Relaxed structures from a DFT study of Re on Mo's site next to Se on S's site in MoS2 (P63/mmc); 2H polytype, at the measured lattice

They can include metastable forms, forms that only their symmetry keeps from distorting, and reference structures, such as a clean host or a free molecule. Many lattices were held, and may come from another functional. Learned potentials proposed many of the starting structures, and made any amorphous part.

A supercell with the defect (39 Mo, 1 Re, 79 S and 1 Se atoms, charge +1), relaxed in r2SCAN:
120
Lattice="12.676 0 0 1.5845 -2.7444 -12.324 1.5845 13.7222 0" pbc="T T T"
S 3.168 -1.847 -10.755
S 6.34 -1.826 -10.804
S 9.507 -1.825 -10.809
S 12.672 -1.825 -10.804
S 4.752 0.912 -10.801
S 7.924 0.919 -10.807
S 11.089 0.92 -10.807
S 14.26 0.913 -10.801
S 3.168 3.656 -10.805
S 6.338 3.66 -10.807
S 9.506 3.666 -10.807
S 12.675 3.664 -10.806
S 4.752 6.399 -10.809
S 7.92 6.41 -10.806
S 11.091 6.411 -10.805
S 14.261 6.408 -10.806
S 3.182 9.158 -10.792
S 6.323 9.158 -10.793
S 9.503 9.156 -10.803
S 12.679 9.155 -10.803
Mo 7.926 -0.91 -9.251
Mo 11.086 -0.91 -9.251
Mo 6.34 1.832 -9.251
Mo 9.506 1.836 -9.252
Mo 12.673 1.834 -9.251
Mo 4.753 4.572 -9.251
Mo 7.92 4.58 -9.251
Mo 11.09 4.581 -9.251
Mo 14.262 4.577 -9.25
Mo 3.172 7.318 -9.25
Mo 6.333 7.319 -9.251
Mo 1.566 -0.908 -9.238
Mo 4.77 -0.909 -9.238
Mo 3.168 1.829 -9.246
Mo 9.505 7.325 -9.25
Mo 12.677 7.325 -9.25
Re 4.753 10.043 -9.238
Mo 7.918 10.069 -9.246
Mo 11.091 10.071 -9.25
Mo 14.263 10.069 -9.245
S 1.576 0.927 -7.69
S 4.76 0.927 -7.69
S 7.925 0.921 -7.695
S 11.087 0.922 -7.695
S 3.168 3.661 -7.694
S 6.339 3.661 -7.695
S 9.505 3.666 -7.696
S 12.674 3.665 -7.696
S 4.753 6.398 -7.692
S 7.92 6.408 -7.695
S 11.09 6.41 -7.695
S 14.261 6.407 -7.695
S 3.175 9.145 -7.698
S 6.33 9.145 -7.698
S 9.506 9.154 -7.693
S 12.676 9.153 -7.693
S 7.94 11.898 -7.687
S 11.091 11.899 -7.693
S 14.241 11.898 -7.687
Se 4.753 11.881 -7.537
S 1.583 -0.914 -4.63
S 4.757 -0.914 -4.629
S 7.924 -0.917 -4.633
S 11.092 -0.917 -4.633
S 3.17 1.829 -4.633
S 6.339 1.828 -4.633
S 9.508 1.827 -4.634
S 12.676 1.828 -4.634
S 1.585 4.573 -4.634
S 4.754 4.573 -4.634
S 7.923 4.572 -4.635
S 11.092 4.572 -4.635
S 3.169 7.317 -4.633
S 6.339 7.317 -4.633
S 9.508 7.317 -4.635
S 12.677 7.317 -4.635
S 4.754 10.057 -4.627
S 7.924 10.061 -4.633
S 11.092 10.061 -4.634
S 14.261 10.06 -4.633
Mo 1.585 0.916 -3.078
Mo 4.754 0.916 -3.077
Mo 7.923 0.913 -3.079
Mo 11.092 0.914 -3.079
Mo 3.17 3.659 -3.079
Mo 6.339 3.659 -3.08
Mo 9.508 3.658 -3.08
Mo 12.677 3.658 -3.08
Mo 1.585 6.402 -3.08
Mo 4.754 6.403 -3.079
Mo 7.924 6.402 -3.08
Mo 11.092 6.402 -3.081
Mo 3.168 9.146 -3.076
Mo 6.34 9.146 -3.077
Mo 9.508 9.146 -3.08
Mo 12.676 9.146 -3.079
Mo 4.754 11.891 -3.078
Mo 7.925 11.89 -3.078
Mo 11.092 11.891 -3.079
Mo 14.26 11.89 -3.078
S 3.169 1.83 -1.523
S 6.34 1.83 -1.524
S 9.508 1.829 -1.525
S 12.677 1.83 -1.524
S 1.585 4.573 -1.525
S 4.755 4.573 -1.525
S 7.924 4.573 -1.526
S 11.092 4.573 -1.526
S 3.169 7.316 -1.524
S 6.34 7.316 -1.524
S 9.508 7.316 -1.526
S 12.676 7.317 -1.526
S 1.583 10.061 -1.524
S 4.754 10.062 -1.523
S 7.925 10.061 -1.524
S 11.092 10.061 -1.525
S 3.169 12.807 -1.525
S 6.339 12.806 -1.524
S 9.508 12.806 -1.524
S 12.676 12.806 -1.524
